{"compound": "BiSbS4", "space_group": "Cm", "method": "OFR2", "remark": "doubtful: it includes the strain energy of another functional's geometry", "ΔH_mix relative to BiS₂ (C2/m) and SbS₂ (C2/m) [meV/atom]": 3.716}